Simulation summary

## parawollastonite (CaSiO3) (P21/c)
an optimally tuned hybrid (PBE-based) results
min. direct gap minus E_g (optimally tuned hybrid DFT): 0.02 eV
SR exact-exchange weight from optimal tuning: 37.1 %
quadratic spread of the Wannier function used to tune the functional: 0.93 Å²

## chromic anhydride (Ama2, No. 40)
an optimally tuned hybrid (PBE-based) results
min. direct gap minus E_g (optimally tuned hybrid DFT): 0.08 eV
SR exact-exchange weight from optimal tuning: 16.8 %
quadratic spread of the Wannier function used to tune the functional: 1.01 Å²